Formula  Space group  System  Functional  Remark  Result
(311) fcc iridium surface  -  10.4 Å thin film  DFT-LDA  doubtful: it includes the strain energy of another functional's geometry  E_surf 3.50 J m-2
Rb2NiBr5 (rubidium nickel bromide)  I4mm  (100) surface plane, 14.9 Å thin film  HISS  -  maximum atom-resolved spin moment 1.295 Bohr magnetons
In2Ga3AlAs6 (indium gallium aluminum arsenide)  Pmm2  tin at the arsenic position (Sn_As) (site 4 of 4), 1-in-12 replacement  BEEF-vdW  doubtful: it includes the strain energy of another functional's geometry  substitution energy 1.30 eV
BiIn3Sb2Te9  Cm  free-standing 2D crystal, 1L  HSE06+D3(BJ)  -  calculated electronic band gap 0.66 eV
Ti4SiC2S  P-6m2  -  PET-OMAD-S (machine-learned potential)  -  volume 12.4 A^3/atom
YNi4GaAl2  R-3m  (10-10) surface, 5.8 Å film  DFT (PBEsol)  -  E_surf 1.92 J m-2
CdZn3S2Te2  Cm  gallium at the zinc position (Ga_Zn) (site 6 of 6), 1-in-12 replacement  hybrid DFT (HSE06)  doubtful  total spin magnetic moment of the cell 0.500 Bohr magnetons; maximum atom-resolved spin moment 0.160 Bohr magnetons
Hf4AuGeN2  P-6m2  -  DFT-LDA  -  calculated electronic band gap 0.00 eV